Simulation summary

| Compound | Case | Theory | Remark | Quadrupole coupling C_Q of ¹⁷O [MHz] | Field-gradient asymmetry η |
|---|---|---|---|---|---|
| low-density amorphous structure of InGaZnO4 at 4.75 grams per cubic centimetre | O atom (bonded to 2 In and 1 Ga; 3.75 Å from the defect) at an O vacancy holding one H (charge -1; as H on metal; the missing O was bonded to 3 In; nearest metals In at 1.6 Å, In at 1.9 Å, In at 2.1 Å, Zn at 3.0 Å and Zn at 3.3 Å) | DFT (r2SCAN) | such values missed their lab check; a learned potential made the glass; it may ionize in a larger cell; metals trap two of the electrons, and in HSE06 such forms are almost never as stable as charge +1 | -3.97 | 0.45 |